Simulation summary

According to DFT (r2SCAN), GeLuNb in P4/nmm has a cell volume per atom of 20.2 Å³/atom.